Computed values

Within r2SCAN+rVV10, the reaction O-ZnEt* + H2O2 → O-Zn(OEt)* + H2O (oxidant's insertion; following O-H* + ZnEt2 → O-ZnEt* + C2H6; the grafted Zn is bonded to one O and one OH of the surface) on wurtzite ZnO(0001) with a bridging hydroxyl coverage of 5.6 OH/nm² (lateral cell area of 1.08 nm²) (remark: other bonds change too; the polar slab has an unscreened field; the saddle covers only a later part of the step) is found to have a R(Zn-O) in the transition-state geometry, new bond of 1.99 Å, a R(C-O) in the transition-state geometry, new bond of 2.36 Å, a R(H-O) in the transition-state geometry, new bond of 1.76 Å, a d(Zn–C) at the TS (bond cleaved) of 3.05 Å, a TS bond length of the O–O bond that is cleaved of 2.64 Å and a d(O–H) at the TS (bond cleaved) of 0.99 Å.